[PBEsol] corundum-type In2O3 [R-3c] (remark: doubtful): harmonic mean of the directional hole effective masses = 1.623 mₑ
[r2SCAN+D3(BJ)] C₄H₁₂Ag₂N₄O₈Pt [P2₁/c], at p = 1.5 GPa: calculated E_g = 1.47 eV
[PET-OMat-S (machine-learned potential)] AuCo5Sn6 [P-3m1]: polycrystalline shear modulus in the Voigt-Reuss-Hill approximation = 37.35 GPa, E_Hill = 99.49 GPa, elastic stiffness c11 = 121.1 GPa, elastic stiffness c12 = 64.63 GPa, elastic stiffness c13 = 97.38 GPa, elastic stiffness c33 = 179.2 GPa
[PBEsol] Mg2CoZn3 [R-3m], +2.4% shear strain between [11-20] and [1-100]: calculated E_g = 0.00 eV
[PBEsol] In2BiSe [R-3m]: mean atomic volume = 27.1 A^3/atom
[HSE06] intermetallic PdNiIn₂Bi [P3m1]: density of states within about 0.2 eV of the Fermi energy = 0.375 states/eV per atom
[r²SCAN] Ba₂SrCl₆ (barium strontium chloride) [P6̄2m]: harmonic mean of the directional hole effective masses = 1.283 mₑ, polycrystalline shear modulus in the Voigt-Reuss-Hill approximation = 18.09 GPa, E_Hill = 47.06 GPa, elastic stiffness c11 = 64.49 GPa, elastic stiffness c12 = 31.95 GPa
[LDA] intermetallic Co₃Ni [P4/mmm]: density of states within about 0.2 eV of the Fermi energy = 1.086 states/eV per atom, average electron speed at the Fermi level = 3.015 10⁵ m/s, near-E_F spin polarization = -65.68 %, polycrystalline shear modulus in the Voigt-Reuss-Hill approximation = 128.1 GPa, E_Hill = 331.4 GPa, largest local spin magnetic moment μ_spin = 1.594 Bohr magnetons
[DD-r2SCANH] LiBa₄Ta₃O₁₂ (lithium barium tantalum oxide) [Im3̄m]: strong optical absorption onset E_onset at 10 μm⁻¹ = 5.428 eV, reflectance at 589 nm = 11.95 %, optical constant n at 589 nm = 2.057, extinction coefficient k at 589 nm = 0.000, optical constant n at 193 nm = 2.841, extinction coefficient k at 193 nm = 0.596
[r²SCAN] intermetallic LuPt₂Al₂ [P4/nmm], under uniaxial strain of +2% in the [110] direction: unit-cell edge length a = 4.117 Å, unit-cell edge length c = 10.55 Å, density = 11.50 g/cc, mean distance to the closest neighbouring atom = 2.586 Å, shortest Al–X distance (X in the first shell) = 2.414 Å, longest Al bond length in the first coordination shell = 2.528 Å
[HSE06] NaBeAs [P63/mmc], +2% biaxial strain in the (10-10) plane: calculated E_g = 1.90 eV
[LAK] TiF₃Cl [Pm3̄m]: E_form = -2.75 eV atom⁻¹
[PET-OMat-S+D3(BJ) (machine-learned potential)] SbS [P3̄m1], +1% equibiaxial strain in (0001), other strain components zero: E_strained − E_unstrained = 1.754 meV/atom, average in-plane normal stress (+ tensile, − compressive) = 1.108 GPa
[HSE06] Pb₂TiSnO₆ (lead titanium tin oxide) [Pmm2], keeping the Ba₂TiSnO₆ lattice: calculated smallest direct gap = 3.314 eV
[PBEsol] intermetallic Ir₃Co₄Rh [P4mm], at p = 3 GPa: net magnetic moment μ = 0.69 μB/atom
[MACE-MPA-0 (machine-learned potential)] MgTiCdGa [Pmmm], -1.5% biaxial strain in the (010) plane: mean atomic volume = 17.7 A^3/atom